First-principles data

At the HSE06 on r2SCAN geometries level, a Zn atom (bonded to 4 O; 2.54 Å from the defect) at interstitial H (charge -1; as a hydroxyl; nearest metals Zn at 2.2 Å, Zn at 2.4 Å, Zn at 2.5 Å, Zn at 2.5 Å and Zn at 2.6 Å) in In-Zn-O in the amorphous phase (In:Zn at. ratio 1:2) (remark: such values missed their lab check; a learned potential made the glass; it may ionize in a larger cell; metals trap two of the electrons, and in HSE06 such forms are almost never as stable as charge +1; includes a lasting rearrangement of the glass) shows a quadrupole coupling C_Q of ⁶⁷Zn of 19.7 MHz.
According to r2SCAN+rVV10, the reaction BH3 → BH2* + H* (dissociative adsorption) on bare Rh(111) surface (surface cell area 0.99 nm²) (remark: this method missed its lab check on barriers; a higher saddle may lie on the way; a lower path may exist; other bonds change too; r2SCAN+rVV10's magnetism here may be an artefact; the saddle covers only a later part of the step; the saddle covers only part of the step) has a reverse barrier of 0.21 eV.
According to r2SCAN+rVV10, the band of the O-H stretch of weakly hydrogen-bonded OH bonded to Si (one mode per cell) at the reacting site after the step O-H* + Ir(MeCp)(chd) → O-Ir(chd)* + MeCpH (chd = 1,3-cyclohexadiene) on Q³ α-cristobalite SiO$_{2}$(101) surface (4.9 SiOH nm⁻²) (1.6 nm² supercell) (remark: not checked against measurements; the product may have lower forms) has an infrared intensity (per cell, field normal to the surface) of 3.0 km/mol.
According to r2SCAN, an O atom (bonded to 1 In and 2 Ga; 3.06 Å from the defect) at an O vacancy (charge +2; the missing O was bonded to 2 Ga and 1 Zn; nearest metals Ga at 2.0 Å, Zn at 2.1 Å, Zn at 2.7 Å, Ga at 3.2 Å and Ga at 3.2 Å) in amorphous In-Ga-Zn-O (In:Ga:Zn = 2:3:1) (remark: not checked against measurements; a learned potential made the glass; includes a lasting rearrangement of the glass; without the cell's charged background, about 0.2 eV higher per unit of positive charge; with the core hole its sign may differ) has an initial-state O 1s binding-energy shift (relative to its element's mean in the defect-free film) of 0.43 eV and an initial-state O 1s binding-energy shift (relative to the same atom without the defect) of 0.37 eV.
According to r2SCAN, an O atom (bonded to 2 In and 1 Ga; 2.41 Å from the defect) at an O vacancy holding one H (charge +1; as H on metal; the missing O was bonded to 3 In and 1 Zn; nearest metals In at 2.1 Å, In at 2.2 Å, Zn at 2.2 Å, In at 2.4 Å and Ga at 2.9 Å) in amorphous In-Ga-Zn-O (In:Ga:Zn = 3:1:1) (remark: not checked against measurements; a learned potential made the glass; without the cell's charged background, about 0.2 eV higher per unit of positive charge; with the core hole its sign may differ) has an initial-state O 1s binding-energy shift (relative to its element's mean in the defect-free film) of -0.38 eV and an initial-state O 1s binding-energy shift (relative to the same atom without the defect) of -0.09 eV.
At the RPBE//rev-vdW-DF2 level, the bond-breaking step CH$_{3}$CH$_{2}$OH* → CH$_{2}$CH$_{2}$OH* + H* on chlorine-precovered ruthenium (0001), 5.9 Cl nm⁻² (1.02 nm² surface supercell) (remark: the barrier may be too high, as the path starts above the reactants' lowest state; any barrier to entering the layer is left out) shows an energy of the transition state relative to the gas-phase reactant of 1.11 eV.
At the DD-RSH-CAM level, W$_\text{Ga}$ in Ga$_{7}$AlAs$_{8}$ (F-43m) (ordered-alloy cell, site 4a, As coordination number 4, mean interatomic distance to these As atoms 2.46 Å) shows a zero phonon line (hole capture at charge 0) of 0.95 eV, a relaxation energy (hole capture at charge 0) of 0.18 eV, a mean phonon energy (hole capture at charge 0) of 22 meV, a lower bound on the Huang Rhys factor (hole capture at charge 0) of 8.2, a classical barrier to nonradiative capture (hole capture at charge 0) of 0.86 eV and an emission peak if radiative (hole capture at charge 0) of 0.78 eV.
At the r2SCAN+rVV10 level, one Kr atom in Zr$_{2}$Al$_{2}$O$_{7}$ (amorphous) (most stable site in a single supercell, center 2.19 Å from the nearest unperturbed host atom, shortest guest–host distance d(Kr–O) = 2.61 Å, static) (remark: a learned potential made the glass; bonds of the glass change) shows a Bader charge of Kr of 0.00 e, a largest displacement of an atom of the glass of 0.84 Å and a strain energy of the glass of 0.71 eV.
At the optB88-vdW//rev-vdW-DF2 level, the reaction Zr(cyclo[C(CH2)CHCHCHCH])(MeCp)* → Zr(MeCp)* + cyclo[C(CH2)CHCHCHCH]* on Al-terminated D023-ZrAl3(110) (remark: the same calculation in rev-vdW-DF2 missed its lab check; only an estimate, as no saddle converged) shows an activation barrier from the adsorbed reactant of 0.71 eV.
According to PBEsol (partly with r2SCAN force constants) + T-matrix, Au$_\text{Zn}$ in wurtzite ZnO (q = +1, with off-site relaxation of the gold atom) (remark: not checked against measurements; the defect's scattering is probably a little low; a charged defect's resonance can depend on the cell's size; sensitive to a small gap between the defect's levels) has a lowest resonant phonon-scattering frequency (sharp or broad, from the scattering phase shifts) of 2.0 THz.
According to r2SCAN+rVV10, the etch step (*Ge)GeH2(OH) + HF(g) + H2O(g) → *GeH + GeH2F(OH)(g) + H2O(g) (HF breaking the last Ge-Ge back bond, with H2O as the proton's relay) on Ge(111), with one H on each top Ge atom (1.25 nm² cell) has a length of the new Ge-H bond in the product of 1.54 Å.
At the HSE06 on r2SCAN+rVV10 geometries level, tetragonal (P42/nmc) Hf0.5Zr0.5O2 with Ba on 6.25% of the cation sites and compensating vacancies on 3.12% of the O sites (clamped to the polar phase's (001) plane at -2% biaxial strain, in its own lowest orientation, one quasi-random Hf15Zr15Ba2O62 cell) (remark: not checked against measurements; the tetragonal cell is distorted, and is tetragonal only on average) shows a highest filled level relative to the polar Pca21 film's (aligned at the anions) of -0.10 eV and a lowest empty level relative to the polar Pca21 film's (aligned at the anions) of 0.00 eV.